Calculated properties

## V2Cl (space group C222, No. 21), (001) face, 17.2 Å thick film
r²SCAN+rVV10 results
remark: doubtful: it includes the strain energy of another functional's geometry
surface energy γ: 4.48 J/m2